Computed values

V-Rh-Au compound V₂Rh₂Au in P4/mbm by r²SCAN + spin-orbit coupling => magnetic anisotropy constant -0.16 MJ/m³, magnetic anisotropy energy -0.036 meV per magnetic atom
Ti-V-Fe compound TiV₄Fe₅ in P4/mmm by r²SCAN + spin-orbit coupling => magnetic anisotropy constant -0.032 MJ/m³, magnetic anisotropy energy -0.0029 meV per magnetic atom
Ni-Cu compound Ni₂Cu in P3̄m1 by r²SCAN + spin-orbit coupling => magnetic anisotropy constant -0.66 MJ/m³, magnetic anisotropy energy -0.066 meV per magnetic atom
Zr-Ru-Zn compound ZrRu₂Zn in P4/mmm by r²SCAN + spin-orbit coupling => magnetic anisotropy constant -0.16 MJ/m³, magnetic anisotropy energy -0.030 meV per magnetic atom